Calculated properties

PET-OMat-S (machine-learned potential) predicts that Al2 Ga4 N3 P3 (space group Pm, No. 6) has an elastic Debye temperature of 497.3 K.

DFT-LDA predicts that thulium monoantimonide (space group F-43m, No. 216) has a calculated band gap of 0.00 eV.

DFT (PBEsol) predicts that Ba1 Ca1 O6 Ti2 (space group Pm, No. 6) (at 12 GPa) has a calculated smallest direct gap of 2.092 eV.

MACE-MPA-0 (machine-learned potential) gives Fe5 Mn1 Ni6 (space group P4/mmm, No. 123) (-1% biaxial strain in the (001) plane) a volume of 11.3 Å³/atom.

PBE0 predicts that Ba2SrTi3O9 (space group Pmm2) (+2% uniaxial strain along [010], other dimensions held) has a calculated smallest direct gap of 4.497 eV.

PET-OMat-S (machine-learned potential) gives B1 Ga1 P2 (space group P-4m2, No. 115) a bulk modulus of 110 GPa.

DFT (PBEsol) predicts that Cd3 S2 Se2 Zn1 (space group Pm, No. 6) (+2.4% biaxial strain in the (001) plane) has an energy relative to the unstrained cell of 8.208 meV/atom and a mean in-plane stress, positive in tension of 2.312 GPa.

WC gives Bi1 Li1 O2 (space group P6_3/mmc, No. 194) a calculated smallest direct gap of 2.209 eV.

MACE-MPA-0 (machine-learned potential) predicts that Al1 B1 N2 (space group Cm, No. 8) (remark: doubtful: it includes the strain energy of another functional's geometry) has an energy of formation of -0.42 eV/atom.

DFT (PBEsol) gives Al1 Br1 Cu1 N1 (space group I2_12_12_1, No. 24) (+0.8% biaxial strain in the (001) plane) a lattice constant a of 4.875 Å, a lattice constant b of 4.933 Å, a lattice constant c of 10.88 Å, a density of 4.684 g/cm³, a mean distance to the nearest neighbour of 2.023 Å and a shortest distance from N to its first shell of neighbours of 1.835 Å.

MACE-MPA-0 (machine-learned potential) gives ordered AgIn0.5Al1.5 (space group Fmm2, No. 42) a shear modulus (Hill average) of 13.05 GPa and a Young's modulus (Hill average) of 36.71 GPa.

r²SCAN0 gives lead(II) titanate (space group R3m, No. 160) a calculated smallest direct gap of 4.705 eV.